First-principles data

InGaSTe2 in Cc, -1.5% biaxial strain in the (001) plane | r²SCAN | d_max from Te to its first coordination shell 2.848 Å | strain along the (001) plane normal 0.490 %
SrPb5Te6 in C2/m, at 1.5 GPa | r²SCAN | d_max from Te to its first coordination shell 3.282 Å | dilatation ΔV/V -3.358 %
BeZn3Se2Te2 in Pmm2, at 1.5 GPa | r²SCAN | d_max from Te to its first coordination shell 2.588 Å | dilatation ΔV/V -2.367 %
PtTe5 in Cmmm | r2SCAN+rVV10 | d_max from Te to its first coordination shell 3.536 Å
PdTeO3 in P21/m, -1% biaxial strain in the (001) plane | r2SCAN+rVV10 | d_max from Te to its first coordination shell 1.962 Å | strain along the (001) plane normal 0.823 %
BeZn4SeTe4 in Imm2, +0.75% biaxial strain in the (001) plane | r²SCAN | d_max from Te to its first coordination shell 2.655 Å | strain along the (001) plane normal -0.797 %
Ga2STe2 in Imm2 | r²SCAN | d_max from Te to its first coordination shell 2.669 Å
CdZnHg2STe3 in Amm2, -2.4% biaxial strain in the (001) plane | r²SCAN | d_max from Te to its first coordination shell 2.837 Å | strain along the (001) plane normal 3.157 %
Ac2YTl3Te6 in C2/m, +1% biaxial strain in the (010) plane | HSE | d_max from Te to its first coordination shell 3.689 Å | strain along the (010) plane normal -0.642 %
AgTlTe in Pnma, +0.8% biaxial strain in the (001) plane | HSE | d_max from Te to its first coordination shell 3.110 Å | strain along the (001) plane normal -1.083 %
CdZn2HgSeTe3 in Cm, -1% biaxial strain in the (001) plane | HSE | d_max from Te to its first coordination shell 2.816 Å | strain along the (001) plane normal 1.187 %
Au2Ga2Te3Se in C2, -1.2% biaxial strain in the (001) plane | r²SCAN | d_max from Te to its first coordination shell 2.729 Å | strain along the (001) plane normal 1.293 %
Cd4SeTe3 in Pm, -1% biaxial strain in the (001) plane | HSE | d_max from Te to its first coordination shell 2.861 Å | strain along the (001) plane normal 1.002 %
Cu2GeS2Te in Imm2, -1% uniaxial strain along [010] | r²SCAN | d_max from Te to its first coordination shell 2.623 Å | mean ε_trans 0.264 %
vulcanite CuTe in Pmmn | r2SCAN+D3(BJ) | d_max from Te to its first coordination shell 2.695 Å
LaTe2 in C2/m, +0.75% uniaxial strain along [100] | r²SCAN | d_max from Te to its first coordination shell 3.356 Å
Ca2Y2AgAuTe6 in Amm2, -1% biaxial strain in the (001) plane | r²SCAN | d_max from Te to its first coordination shell 3.295 Å | strain along the (001) plane normal 0.797 %
Cd3STe2 in Imm2, -2% biaxial strain in the (001) plane | HSE | d_max from Te to its first coordination shell 2.826 Å | strain along the (001) plane normal 2.665 %
V2MoTe6 in C2/m, -1.5% uniaxial strain along [010] | r2SCAN+D3(BJ) | d_max from Te to its first coordination shell 2.833 Å | mean ε_trans 0.333 %
ZnCd3SSe2Te in Cm, +2% uniaxial strain along [010] | HSE | d_max from Te to its first coordination shell 2.821 Å | mean ε_trans -0.651 %
MgHg3SSe2Te in Cm, -1.2% biaxial strain in the (100) plane | r²SCAN | d_max from Te to its first coordination shell 2.806 Å | strain along the (100) plane normal 1.066 %
Zn6S2TeSe3 in P1, -1.5% uniaxial strain along [001] | r²SCAN | d_max from Te to its first coordination shell 2.596 Å | mean ε_trans 0.441 %
MgZn3S2Te2 in C2, +1.6% uniaxial strain along [100] | HSE | d_max from Te to its first coordination shell 2.770 Å | mean ε_trans -0.523 %
Sc2HfTe4 in Cmmm, +2% biaxial strain in the (001) plane | r²SCAN | d_max from Te to its first coordination shell 2.971 Å | strain along the (001) plane normal -0.984 %
Pb2Cd2S3Te in Cm, -0.8% uniaxial strain along [010] | HSE | d_max from Te to its first coordination shell 3.459 Å | mean ε_trans 0.318 %
Cu2Al2SeSTe2 in C2, +3% uniaxial strain along [010] | r²SCAN | d_max from Te to its first coordination shell 2.605 Å | mean ε_trans -1.032 %
HfTiSe2Te2 in Pm, +1% biaxial strain in the (100) plane | r2SCAN+D3(BJ) | d_max from Te to its first coordination shell 2.885 Å | strain along the (100) plane normal -0.574 %
BaSr2CaTe4 in P2/m, -0.5% biaxial strain in the (100) plane | r²SCAN | d_max from Te to its first coordination shell 3.419 Å | strain along the (100) plane normal 0.439 %
RhCuTe4 in P2/m, at 8 GPa | r²SCAN | d_max from Te to its first coordination shell 2.919 Å | dilatation ΔV/V -14.26 %
Ag2CdGeSe2Te2 in C2, +1% uniaxial strain along [010] | r²SCAN | d_max from Te to its first coordination shell 2.861 Å | mean ε_trans -0.412 %
HgSc2Se2Te2 in C2, -1.5% biaxial strain in the (001) plane | r²SCAN | d_max from Te to its first coordination shell 2.808 Å | strain along the (001) plane normal 1.445 %
TlTeS in P1 | r²SCAN | d_max from Te to its first coordination shell 3.272 Å